1. LiCaCoH6, (110) film, about 9 Å thick, with Cl for the outermost H: hybrid DFT (HSE06) magnetic moment per atom 0.0 μ_B/atom
2. Mg2RuIn (space group P63/mmc), (0001) surface, 12.5 Å film: hybrid DFT (HSE06) mean density of states in a window of roughly ±0.2 eV centred on E_F 0.584 states/eV per atom
3. orthorhombic BaPtGaPbGe (space group No. 39): LAK mean density of states in a window of roughly ±0.4 eV centred on E_F 0.372 states/eV per atom
4. cubic TaRhCoZn (110) surface (space group No. 216), 4.2 Å slab: hybrid DFT (HSE06) (remark: doubtful: it includes the strain energy of another functional's geometry) surface energy γ 2.3 J/m2
5. TiRh3, (111) slab, ca. 13 Å thick, outermost rhodium exchanged for cobalt: DFT (PBEsol) magnetic moment per atom 0.3 μ_B/atom
6. IrRhCoAl3 (space group P4mm), (110) surface, 4.2 Å film: PET-OMat-S (machine-learned potential) surface energy γ 2.0 J/m2
7. monoclinic Cd3Hg2ZnSe6 (space group No. 6), Al at the Hg position (Al(Hg)) (site 2 of 2), site fraction 1/4: hybrid DFT (HSE06) theoretical largest energy gap near the Fermi level 0.902 eV, theoretical E_LUMO − E_HOMO 0.000 eV
8. alpha2-Ti3Al, Mo at the Ti position (Mo(Ti)), site fraction 1/18: SCAN theoretical E_LUMO − E_HOMO 0.000 eV
9. tetragonal CaCoSi (space group No. 129): MS-PBEl (remark: doubtful: it includes the strain energy of another functional's geometry) ΔH_f -0.4 eV/atom
10. hexagonal BaLaZn4 (space group No. 191): PET-OMAD-S (machine-learned potential) ΔH_f -0.3 eV/atom
11. Sr3Ga3Ge2TaO14 (space group P321), Si substituting for Ga, 1 in 6: DFT (r2SCAN) energy of substitution -0.5 eV
12. orthorhombic ZrSeS (space group No. 74): DFT (PBEsol) ΔH_f -1.5 eV/atom